Computed values

Crystal & Symmetry & System & Method & Remark & Result \\
\hline
rhombohedral YOF & R-3m & P on F's site, with the pure elements as reservoirs & r2SCAN with HSE06 band edges & an unsure finite-size correction; not checked against measurements & defect charge state q (E$_{F}$ at midgap) 4 e \\
cubic boron arsenide & - & B-site Ti (Ti$_{\mathrm{B}}$), chemical potentials referenced to the elemental phases & HSE06 hybrid DFT & a hybrid suits this metal reservoir poorly; not checked against measurements & defect charge state q (E$_{F}$ at midgap) 0.00 e; charge-state -1 formation energy (E$_{F}$ at the VB maximum) 4.12 eV \\
S-site Ta in free-standing 2H-MoS$_{2}$ single layer & - & - & rev-vdW-DF2 & - & lowest-energy charge state for a mid-gap Fermi level 1 e \\
Zr on Mo's site beside an adatom of H in free-standing monolayer 2H-MoTe2 & - & - & HSE06 hybrid DFT & - & lowest-energy charge state for a mid-gap Fermi level -1 e; upper end of the range of stable charges 0.00 e; stable charge state, min. -1 e \\
OH on Se's site in free-standing monolayer WSe2 (2H) under 2% biaxial compression & - & - & rev-vdW-DF2 & - & lowest-energy charge state for a mid-gap Fermi level 1 e \\
substitutional Co on the B site (Co_B) in freestanding monolayer h-BN & - & - & r2SCAN+rVV10 & - & lowest-energy charge state for a mid-gap Fermi level 0.00 e \\
free-standing pentagonal PdSe$_{2}$ ML with Nb on one Pd site & - & - & rev-vdW-DF2 & - & lowest-energy charge state for a mid-gap Fermi level 0.00 e \\
substitutional Al on the S site in freestanding 1T-HfS$_{2}$ monolayer & - & - & r2SCAN+rVV10 & a further charge may be stable & lowest-energy charge state for a mid-gap Fermi level 2 e \\